Simulation summary

Within r²SCAN, Yb2CN2Cl2 (No. 12) is found to have a transverse speed of sound in a polycrystal of 2.150 km/s and an elastic Debye temperature of 277.2 K.

Within r²SCAN, yttrium orthoarsenate (No. 14) is found to have a transverse speed of sound in a polycrystal of 4.155 km/s and an elastic Debye temperature of 618.8 K.

Fe2Sr3O4I2 (No. 139) was studied in r²SCAN, where its transverse speed of sound in a polycrystal equals 2.043 km/s and its elastic Debye temperature equals 247.8 K.

NiSr2O3Cl (No. 129) was studied in r²SCAN, where its transverse speed of sound in a polycrystal equals 2.985 km/s and its elastic Debye temperature equals 396.1 K.

MgCdZnHgTe4 (Pmm2) was studied in r²SCAN, where its transverse speed of sound in a polycrystal equals 1.665 km/s and its elastic Debye temperature equals 173.2 K.

Within r²SCAN, BiSr4Br5 (No. 12) is found to have a transverse speed of sound in a polycrystal of 1.500 km/s and an elastic Debye temperature of 145.9 K.

Pt3GdGe (No. 99) was studied in GGA-PBEsol, where its transverse speed of sound in a polycrystal equals 1.939 km/s and its elastic Debye temperature equals 244.9 K.

AlKTe2 (No. 84) was studied in r²SCAN, where its transverse speed of sound in a polycrystal equals 0.893 km/s and its elastic Debye temperature equals 81.93 K.

AlAg2MgBa (No. 22) (F222 order) was studied in PET-OMAD-S (machine-learned potential), where its transverse speed of sound in a polycrystal equals 1.504 km/s and its elastic Debye temperature equals 174.5 K.

CuBaO6I (No. 162) was studied in SevenNet-l3i5 (machine-learned potential), where its transverse speed of sound in a polycrystal equals 1.828 km/s and its elastic Debye temperature equals 243.9 K.

Within PET-MAD-S 1.6 (machine-learned potential), Cd4SeSPo2 (Aem2) is found to have a transverse speed of sound in a polycrystal of 1.459 km/s and an elastic Debye temperature of 153.8 K.

Within r²SCAN, rutile niobium(IV) oxide is found to have a transverse speed of sound in a polycrystal of 4.199 km/s and an elastic Debye temperature of 615.8 K. As measured, NbO2 (tetragonal, I41/a) has a transverse speed of sound of 4.069 km/s (298 K, Hill average from single-crystal constants, ultrasonic pulse) and a Debye temperature of 597.1 K (298 K, from elastic constants, Hill average from single-crystal constants, ultrasonic pulse).

Within GGA-PBEsol, BiPbAsO5 (No. 2) is found to have a transverse speed of sound in a polycrystal of 1.706 km/s and an elastic Debye temperature of 223.2 K.

Within SevenNet-l3i5 (machine-learned potential), ordered NbSe0.5S0.5 (No. 8) is found to have a transverse speed of sound in a polycrystal of 2.428 km/s and an elastic Debye temperature of 314.6 K.

Ni4MnY2As3 (No. 115) was studied in GGA-PBEsol, where its transverse speed of sound in a polycrystal equals 2.734 km/s and its elastic Debye temperature equals 368.1 K.

Fe2AuCo2NiGa2 (P-4m2) was studied in r²SCAN (remark: doubtful: it relaxed to a cell whose proportions differ from the given one's by over 8%), where its transverse speed of sound in a polycrystal equals 2.423 km/s and its elastic Debye temperature equals 347.0 K.

Within PET-OMat-S (machine-learned potential), VNi3Se4 (Ima2) is found to have a transverse speed of sound in a polycrystal of 1.660 km/s and an elastic Debye temperature of 206.5 K.

Li2MgSiS2Se2 (No. 6) (Pm order with 58% unlike pairs) was studied in PET-MAD-S 1.6 (machine-learned potential), where its transverse speed of sound in a polycrystal equals 2.657 km/s and its elastic Debye temperature equals 317.2 K.

Within PET-OMat-S (machine-learned potential), Sn4AgAu (No. 74) (remark: doubtful: it relaxed to a cell whose proportions differ from the given one's by over 8%) is found to have a transverse speed of sound in a polycrystal of 0.699 km/s and an elastic Debye temperature of 80.07 K.

Within GGA-PBEsol, Gd2BaSe3 (No. 164) (on the lattice of BaLa2Se3) is found to have a transverse speed of sound in a polycrystal of 2.130 km/s and an elastic Debye temperature of 227.0 K.

metallic silver was studied in GGA-PBEsol, where its transverse speed of sound in a polycrystal equals 1.809 km/s and its elastic Debye temperature equals 237.6 K. Experiment gives Ag (Fm-3m) a transverse speed of sound of 1.59 km/s (polycrystal, 293 K) and a Debye temperature of 215 K (fcc, 298 K).

Within GGA-PBEsol, Fe2BeSi (No. 123) is found to have a transverse speed of sound in a polycrystal of 4.527 km/s and an elastic Debye temperature of 707.8 K.

Within GGA-PBEsol, Ga3In3P5As (No. 156) is found to have a transverse speed of sound in a polycrystal of 2.870 km/s and an elastic Debye temperature of 333.7 K.

Within PET-OMat-S (machine-learned potential), CdAg2SiSe2Te2 (No. 6) is found to have a transverse speed of sound in a polycrystal of 1.606 km/s and an elastic Debye temperature of 174.2 K.

AlIrTcTa (No. 215) was studied in PET-MAD-S 1.6 (machine-learned potential), where its transverse speed of sound in a polycrystal equals 2.921 km/s and its elastic Debye temperature equals 393.2 K.

WMoSrS6 (No. 15) was studied in PET-OMAD-S (machine-learned potential), where its transverse speed of sound in a polycrystal equals 1.961 km/s and its elastic Debye temperature equals 231.0 K.

oxovanadium(V) phosphate (No. 15) was studied in r²SCAN, where its transverse speed of sound in a polycrystal equals 4.485 km/s and its elastic Debye temperature equals 658.9 K.

Within GGA-PBEsol, ZnCu2Br2I2 (No. 1) is found to have a transverse speed of sound in a polycrystal of 1.518 km/s and an elastic Debye temperature of 167.7 K.

InCsSe2 (No. 15) was studied in r²SCAN, where its transverse speed of sound in a polycrystal equals 1.117 km/s and its elastic Debye temperature equals 110.0 K.

Within GGA-PBEsol, CsTlAg2Br4 (I222) is found to have a transverse speed of sound in a polycrystal of 0.786 km/s and an elastic Debye temperature of 81.32 K.

Mn2Mo3Pt2Ni3 (P4/mmm) (on the lattice of Mn2Fe3Pt2Ni3) was studied in GGA-PBEsol, where its transverse speed of sound in a polycrystal equals 3.112 km/s and its elastic Debye temperature equals 450.4 K.

Within HSE, FrCsMnF5 (Pmmm) (on the lattice of FrRbMnF5) is found to have a transverse speed of sound in a polycrystal of 1.656 km/s and an elastic Debye temperature of 197.8 K.